- low-density amorphous structure of InGaZnO₄ at 5.53 grams per cubic centimetre, O atom (bonded to 1 In, 1 Ga and 2 Zn; 3.71 Å from the defect) at an O vacancy holding one H (charge +1; as H on metal; the missing O was bonded to 1 Ga and 2 Zn; nearest metals Ga at 1.7 Å, Zn at 1.8 Å, Zn at 2.4 Å, Zn at 3.3 Å and Zn at 3.4 Å): r²SCAN (remark: not checked against measurements; a learned potential made the glass; without the cell's charged background, about 0.2 eV higher per unit of positive charge; with the core hole its sign may differ) initial-state O 1s binding-energy shift (relative to its element's mean in the defect-free film) 0.56 eV, initial-state O 1s binding-energy shift (relative to the same atom without the defect) -0.01 eV